With r²SCAN+rVV10 on rev-vdW-DF2 geometries, we obtain for an ordered monolayer of the carboxylic acid C12H24O2 (R-COOH → RCOO* + ½ H2, R = undecyl) on bare RuAl(110) (3.99 molecules per nm², 1 per cell) (remark: this kind of calculation missed its lab check; r2SCAN+rVV10's magnetism here may be an artefact; such changes were mostly too negative) a change in work function on coating of -1.01 eV.
Calculations on randomly distributed substitutional Ni on Al sites in cubic scandium trialuminide in Pm-3m (Al-site fraction 16%, overall site fraction 12.0/100) with DFT (PBEsol) yield a density of states at the Fermi level of 0.47 states/(eV atom).
Calculations on Ca-doped Σ3 (111)[1-10] symmetric tilt grain boundary in bcc Mo (Mo substitutional site, 1.9 Å off the boundary plane, 1 solute/0.69 nm²) with DFT (r2SCAN) (remark: this method missed its lab check) yield a segregation energy from a substitutional site in bulk Mo (negative if bound) of -1.21 eV.
Calculations on an interstitial C atom in monoclinic zirconium oxide (total magnetic moment 1 μB for q = +1 and 0 μB for q = 0) with DFT (r2SCAN) (remark: one charge is never the lowest (negative U); the host also self-traps holes; such energies were too low in their lab check) yield a vertical emission energy if radiative (hole capture at charge 0) of 1.56 eV and a vertical photoionization energy (hole release from charge +1) of 4.10 eV.
With DFT (r2SCAN), we obtain for an O atom (bonded to 3 Ga; 2.80 Å from the defect) at an O vacancy holding two H (charge +2; as one H on metal and a hydroxyl; the missing O was bonded to 3 Ga; nearest metals Ga at 1.8 Å, Ga at 1.8 Å, Ga at 2.5 Å, Ga at 3.3 Å and Ga at 3.4 Å) in amorphous Ga-Zn-O with Ga:Zn = 5:1 (remark: such values missed their lab check; a learned potential made the glass) a quadrupole coupling C_Q of ¹⁷O of 6.09 MHz and a field-gradient asymmetry η of 0.30.
Calculations on an interstitial F atom complexed with substitutional S in elemental silicon-I (charge 0, spin 1/2, about Cs symmetry, nucleus: Si with 4 Si at 2.36 to 2.37 Å, 8.06 Å from the atom with the most spin) with r²SCAN on HSE06 geometries (remark: probably depends on the cell's size; sensitive to the k-mesh) yield a net spin on the atom (in its Voronoi cell) of 0.007 electrons.
Calculations on the reaction Si-O + NH3 → Si-NH2 + H-O of one molecule with one Si-O bond in Hf2Si2O5N2 in the amorphous state (avg. over 3 typical bond sites) with r²SCAN+rVV10 (remark: barely checked against measurements; a learned potential made the glass; probably about 0.2 eV too low, to judge by coupled cluster on molecules; the search is unsure in glasses with a metal; a higher saddle may lie on the way; includes the molecule's move from another atom, where it may react more easily; at some sites a higher saddle may lie on the way) yield an activation barrier (from the molecule's lowest state beside the bond) of 1.99 eV.
Calculations on the formation of Al(CH3)Cl* and CH3* from Al(CH3)2Cl* on the Al-terminated (110) face of Al3Ti precoated with aluminum at 17.1 at./nm² (1.4 nm² surface supercell) with rev-vdW-DF2 (remark: this method missed its lab check on clean surfaces' barriers; the barrier may be too high, as the path starts above the reactants' lowest state) yield an activation barrier from the adsorbed reactant of 0.33 eV and an energy of the transition state relative to the gas-phase reactant of -0.59 eV.
Calculations on methyl alcohol adsorbed on a bare (100)-oriented ZrN substrate (coverage 0.73 × 10¹⁴ cm⁻², molecular state) with r²SCAN+rVV10 (remark: the program warned about an electronic state) yield a deformation energy of the surface of 0.03 eV, a deformation energy of the adsorbate of 0.02 eV, an interaction energy of the deformed adsorbate and surface of -0.98 eV, a nonlocal dispersion term of the adsorption energy of -0.21 eV, a zero-point energy change on adsorption of 0.05 eV and a highest harmonic wavenumber of the adsorbate of 3621 cm-1.
Calculations on fluorine incorporated in place of oxygen in an amorphous InGaZnO4 network quenched at 270 kelvin per picosecond (O site originally coordinated by two Zn at 1.87 and 1.98 Å and two In at 2.08 and 2.22 Å) with DFT (r2SCAN) (remark: a learned potential made the glass; not checked against measurements; one site in one model; one of its charges may have a lower form; in a larger cell the conduction band may take its electrons; includes a lasting rearrangement of the glass) yield a transition level below conduction band (+1/-1) of -1.20 eV.
With DFT (r2SCAN), we obtain for a W substitutional on Hf in cubic hafnium monocarbide in Fm-3m (remark: not checked against measurements) a solution energy (against bulk W and bulk Hf) of 2.06 eV.
With PW6B95-D3(BJ)//ωB97X-D3(BJ), we obtain for the exchange reaction AlH2(CH3)(g) + BH3(g) → AlH3(g) + BH2CH3(g) (remark: not checked against measurements) a reaction enthalpy at 298 K of -12.8 kJ/mol.
With optB88-vdW//rev-vdW-DF2, we obtain for the surface reaction SiH3N(CH3)2* → SiH2N(CH3)2* + H* on the (110) face of CsCl-type RuSi with mixed Ru–Si termination and 2.1 preadsorbed C(CH2)3 per nm² (0.97 nm² cell, tmm: trimethylenemethane) (remark: the same calculation in rev-vdW-DF2 missed its lab check on clean surfaces' barriers; an adsorbed state may be short-lived; it may split as it lands) an activation barrier from the adsorbed reactant of 0.32 eV.
Calculations on an O atom (neighbours Ga at 1.90 Å (which has 4 O), Ga at 1.93 Å (4 O), Ga at 2.12 Å (5 O), In at 2.20 Å (6 O)) in amorphous In-Ga-O with In:Ga = 1:5 (defect-free, melt-quenched sample 7, broadened by 1 eV, energy scale aligned to the experimental peak of ZnO) with r²SCAN with half a core hole (remark: not checked against measurements; a learned potential made the glass) yield a peak cross-section of the O K-edge absorption (1st of 2 peaks) of 1.21 Mb and a peak cross-section of the O K-edge absorption (2nd of 2 peaks) of 1.12 Mb.
With r²SCAN+rVV10//rev-vdW-DF2, we obtain for the reaction Hf(cyclo[CCHCHCHCH])(NH)* → Hf(NH)* + cyclo[CCHCHCHCH]* on Hf/N-terminated HfN(100) (remark: this method puts whole depositions too far uphill) a reaction energy (each species adsorbed separately) of 1.47 eV.
With DFT (LDA), we obtain for rs-ZnS with 25 cation% Ca (stress-free, Zn36Ca12S48 SQS supercell, one configuration) (remark: the same calculation in r2SCAN+rVV10 missed its lab check) an energy relative to the wurtzite phase of 222.4 meV per formula unit.